Computed values

[PBEsol+D3(BJ)] Al4N3P (space group Pmm2): volume = 12 Å3/atom